Computed values

monoclinic Zn₈S₅Te₃ [Cm, monoclinic], neutral vacant tellurium site (Vac_Te) (site 2 of 3), 32-atom supercell, referenced to the pure elements by r2SCAN → defect formation energy 2.71 eV
hexagonal MnFe₆Ga [P6̄m2, hexagonal], neutral vacant iron site (Vac_Fe) (site 2 of 2), 24-atom supercell, referenced to the pure elements by HSE06 (remark: doubtful: it includes the strain energy of another functional's geometry) → defect formation energy 0.92 eV
tetragonal Pd₄Zn₂GaSn [P4/mmm, tetragonal], neutral gallium-on-zinc antisite (Ga_Zn) (14-fold site), 32-atom supercell, referenced to the pure elements by optPBE-vdW → defect formation energy 0.15 eV
cubic NaBaHgSb [F4̄3m, cubic], neutral sodium-on-barium antisite (Na_Ba), 32-atom supercell, referenced to the pure elements by r2SCAN+rVV10 (remark: doubtful: it includes the strain energy of another functional's geometry) → defect formation energy 2.07 eV
hexagonal Hf₅Pt₃ [P6₃/mcm, hexagonal], neutral hafnium-on-platinum antisite (Hf_Pt), 32-atom supercell, Pt-rich conditions by r2SCAN → defect formation energy 5.15 eV
Ti2Pd2Au2InAl [P-4m2], neutral Al vacancy, 32-atom cell, from the pure elements by HSE06 (remark: doubtful: it includes the strain energy of another functional's geometry) → defect formation energy 2.60 eV
orthorhombic LaIr₂Al₃ [Cmcm, orthorhombic], neutral aluminum-on-lanthanum antisite (Al_La), 24-atom supercell, referenced to the pure elements by r2SCAN → defect formation energy 2.97 eV
tetragonal In₃Ga₂Al₂As₇ [I4̄m2, tetragonal], neutral vacant arsenic site (Vac_As) (next to 2 Al and 2 In), 28-atom supercell, referenced to the pure elements by PET-OMAD-S (machine-learned potential) → defect formation energy 2.56 eV
trigonal Hf₂Zr₂Se₅Te₃ [P3m1, trigonal], neutral vacant selenium site (Vac_Se) (site 5 of 5), 36-atom supercell, referenced to the pure elements by HSE06+D3(BJ) (remark: doubtful: it includes the strain energy of another functional's geometry) → defect formation energy 4.57 eV
tetragonal Zr₃AgZn₂ [P4/mmm, tetragonal], neutral vacant zinc site (Vac_Zn), 24-atom supercell, referenced to the pure elements by r2SCAN+SOC (remark: doubtful: it includes the strain energy of another functional's geometry) → defect formation energy 1.89 eV
tetragonal HfFe₂B₂ [I4/mmm, tetragonal], neutral vacant iron site (Vac_Fe), 40-atom supercell, referenced to the pure elements by r2SCAN → defect formation energy 2.43 eV
hexagonal MnCu₄In [P6₃mc, hexagonal], neutral manganese-on-indium antisite (Mn_In), 36-atom supercell, referenced to the pure elements by PBEsol → defect formation energy 1.27 eV
tetragonal Pd₅Ag₂Te [I4mm, tetragonal], neutral vacant silver site (Vac_Ag), 32-atom supercell, referenced to the pure elements by HSE06 (remark: doubtful: it includes the strain energy of another functional's geometry) → defect formation energy 0.87 eV
monoclinic La₃Pt₂Si₄ [C2/m, monoclinic], neutral vacant lanthanum site (Vac_La) (site 2 of 2), 27-atom supercell, referenced to the pure elements by r2SCAN → defect formation energy 4.85 eV
tetragonal BaLaBi [I4/mmm, tetragonal], neutral native lanthanum interstitial (Laᵢ), 30-atom supercell, referenced to the pure elements by PBEsol → defect formation energy 1.57 eV
monoclinic BaSn₅Te₆ [C2/m, monoclinic], neutral vacant tellurium site (Vac_Te) (site 2 of 2), 36-atom supercell, referenced to the pure elements by HSE06 (remark: doubtful: it includes the strain energy of another functional's geometry) → defect formation energy 1.91 eV